At the HSE06 on r²SCAN geometries level, an In atom (with a share of the trapped electrons; neighbours O at 2.07, 2.20, 2.33 and 2.39 Å; nearest metal In at 2.76 Å; 3.21 Å from the defect) at interstitial H (charge -1; as a hydroxyl; nearest metals In at 2.5 Å, In at 2.5 Å, In at 2.8 Å, Zn at 2.8 Å and In at 3.0 Å) in melt-quenched amorphous InGaZnO4 (quench rate 270 K/ps) (remark: such values missed their lab check, which had only other elements; a learned potential made the glass; metals trap two of the electrons, and in HSE06 such forms are almost never as stable as charge +1) shows a quadrupole coupling C_Q of ¹¹⁵In of -292 MHz and a field-gradient asymmetry η of 0.49.